With PBE, we obtain for inverse spinel magnesium orthostannate in #74 a lattice constant a of 6.115 Å, a lattice constant b of 6.290 Å and a lattice constant c of 8.689 Å.